First-principles data

formula  system  theory  remark  ΔG‡(TS1) vs. separated reactants (Ge–O formation, 25 °C) [kJ mol⁻¹]
the aqueous cleavage of the Ge-O bond of Ge(OH)-OGeOH (a cluster model of GeO) by HF with H3O⁺  3 further explicit waters, etchant at 1 mol/L, its parts already together, associative path  ωB97M-V/SMD//B3LYP-D4  this method missed its lab check; no saddle was found, so a constrained structure stands in for it  15.3